DFT results

PBEsol predicts that intermetallic TaVWRu in P4mm, tetragonal has a DOS within ~0.2 eV of E_F of 0.521 states/eV per atom, a mean Fermi speed of 3.335 10⁵ m/s, a Hill-averaged shear modulus G_H of 108.0 GPa, a Young's modulus (Voigt–Reuss–Hill average) of 285.6 GPa, a C11 of 448.0 GPa and a C12 of 181.0 GPa.
LDA gives PtGaGe (platinum gallium germanide) in F-43m, cubic (on the lattice of CoGaGe) a DOS within ~0.2 eV of E_F of 0.281 states/eV per atom and a mean Fermi speed of 10.06 10⁵ m/s.
r2SCAN+rVV10 predicts that AuAl4Si in P4/mmm has a DOS within ~0.2 eV of E_F of 0.229 states/eV per atom.
HSEsol gives Ba2IrO3 (barium iridium oxide) in Immm, orthorhombic a DOS within ~0.2 eV of E_F of 0.218 states/eV per atom.